Calculated properties

According to r2SCAN, monoclinic HfZr (C2/m) has a Re(ε) at 633 nm of -0.79 and an ε″(633 nm) of 31.

At the r2SCAN level, tetragonal Sr2Cu3InGa4 (P-4m2) shows a Re(ε) at 633 nm of -10 and an ε″(633 nm) of 15.

At the r2SCAN level, Ta5Sn2Si (I4/mcm) shows a Re(ε) at 633 nm of 3.6 and an ε″(633 nm) of 23.

At the r2SCAN level, tetragonal YCu2B2C (I4/mmm) shows a Re(ε) at 633 nm of 0.65 and an ε″(633 nm) of 11.

According to r2SCAN, orthorhombic Pd8Cu2S (Immm) has a Re(ε) at 633 nm of -5.5 and an ε″(633 nm) of 18.

According to r2SCAN, Zr2RhAu (Amm2) has a Re(ε) at 633 nm of -0.15 and an ε″(633 nm) of 19.

According to r2SCAN, NbPd14Ag (P4/mmm) has a Re(ε) at 633 nm of -13 and an ε″(633 nm) of 25.

At the r2SCAN level, hexagonal Zr2ZnN (P6_3/mmc) shows a Re(ε) at 633 nm of -0.99 and an ε″(633 nm) of 18.